Computed values

Q: What does ωB97M-V//ωB97X-D3(BJ) give for gaseous SnH3(CF3) (name: trihydrido(trifluoromethyl)tin)?
A: The contribution of tin 5p atomic orbitals to the molecular orbital holding the excess electron in the relaxed anion is 40 %, the contribution of hydrogen 1s atomic orbitals to the molecular orbital holding the excess electron in the relaxed anion is 18 %, the contribution of tin 5s atomic orbitals to the molecular orbital holding the excess electron in the relaxed anion is 16 %, the contribution of carbon 2s atomic orbitals to the molecular orbital holding the excess electron in the relaxed anion is 9 %, the contribution of carbon 2p atomic orbitals to the molecular orbital holding the excess electron in the relaxed anion is 6 % and the contribution of fluorine 2p atomic orbitals to the molecular orbital holding the excess electron in the relaxed anion is 4 %.

Q: What does ωB97M-V//ωB97X-D3(BJ) give for gaseous SnMeCl2 (name: dichloro(methyl)tin)?
A: The contribution of tin 5p atomic orbitals to the molecular orbital holding the excess electron in the relaxed anion is 34 %, the contribution of tin 5s atomic orbitals to the molecular orbital holding the excess electron in the relaxed anion is 25 %, the contribution of carbon 2p atomic orbitals to the molecular orbital holding the excess electron in the relaxed anion is 17 %, the contribution of chlorine 3p atomic orbitals to the molecular orbital holding the excess electron in the relaxed anion is 17 % and the r_rms (added-electron orbital, anion at its optimized geometry) is 2.1 angstrom.

Task: estimate the ωB97M-V//ωB97X-D3(BJ) result for gaseous SnH2Br (name: bromodihydridotin).
Answer: contribution of tin 5p atomic orbitals to the molecular orbital holding the excess electron in the relaxed anion 51 %, contribution of tin 5s atomic orbitals to the molecular orbital holding the excess electron in the relaxed anion 21 %, contribution of hydrogen 1s atomic orbitals to the molecular orbital holding the excess electron in the relaxed anion 14 %, contribution of bromine 4p atomic orbitals to the molecular orbital holding the excess electron in the relaxed anion 12 % and r_rms (added-electron orbital, anion at its optimized geometry) 2.0 angstrom

Task: estimate the ωB97M-V//ωB97X-D3(BJ) result for gaseous SnEtCl (name: chloro(ethyl)tin).
Answer: contribution of tin 5p atomic orbitals to the molecular orbital holding the excess electron in the relaxed anion 92 %, contribution of chlorine 3p atomic orbitals to the molecular orbital holding the excess electron in the relaxed anion 4 % and r_rms (added-electron orbital, anion at its optimized geometry) 2.2 angstrom

Q: What does ωB97M-V//ωB97X-D3(BJ) give for gaseous SnMe3(NC4H8) (name: trimethyl(pyrrolidino)tin) (remark: the ion is at best metastable)?
A: The contribution of tin 5p atomic orbitals to the molecular orbital holding the excess electron in the relaxed anion is 36 %, the contribution of tin 5s atomic orbitals to the molecular orbital holding the excess electron in the relaxed anion is 16 %, the contribution of nitrogen 2p atomic orbitals to the molecular orbital holding the excess electron in the relaxed anion is 14 %, the contribution of carbon 2p atomic orbitals to the molecular orbital holding the excess electron in the relaxed anion is 13 %, the contribution of hydrogen 1s atomic orbitals to the molecular orbital holding the excess electron in the relaxed anion is 6 % and the contribution of carbon 2s atomic orbitals to the molecular orbital holding the excess electron in the relaxed anion is 5 %.

Task: estimate the ωB97M-V//ωB97X-D3(BJ) result for gaseous Sn(tBu)(NMe2)2 (name: (tert-butyl)bis(dimethylamido)tin).
Answer: contribution of tin 5p atomic orbitals to the molecular orbital holding the excess electron in the relaxed anion 39 %, contribution of nitrogen 2p atomic orbitals to the molecular orbital holding the excess electron in the relaxed anion 18 %, contribution of carbon 2p atomic orbitals to the molecular orbital holding the excess electron in the relaxed anion 16 %, contribution of tin 5s atomic orbitals to the molecular orbital holding the excess electron in the relaxed anion 15 %, contribution of hydrogen 1s atomic orbitals to the molecular orbital holding the excess electron in the relaxed anion 7 % and r_rms (added-electron orbital, anion at its optimized geometry) 2.3 angstrom

Q: What does ωB97M-V//ωB97X-D3(BJ) give for gaseous SnMeCl (name: chloro(methyl)tin)?
A: The contribution of tin 5p atomic orbitals to the molecular orbital holding the excess electron in the relaxed anion is 92 %, the contribution of chlorine 3p atomic orbitals to the molecular orbital holding the excess electron in the relaxed anion is 4 % and the r_rms (added-electron orbital, anion at its optimized geometry) is 2.1 angstrom.

Q: What does ωB97M-V//ωB97X-D3(BJ) give for gaseous SnH3Br (name: bromotrihydridotin)?
A: The contribution of tin 5p atomic orbitals to the molecular orbital holding the excess electron in the relaxed anion is 44 %, the contribution of bromine 4p atomic orbitals to the molecular orbital holding the excess electron in the relaxed anion is 22 %, the contribution of tin 5s atomic orbitals to the molecular orbital holding the excess electron in the relaxed anion is 17 %, the contribution of hydrogen 1s atomic orbitals to the molecular orbital holding the excess electron in the relaxed anion is 13 % and the r_rms (added-electron orbital, anion at its optimized geometry) is 2.3 angstrom.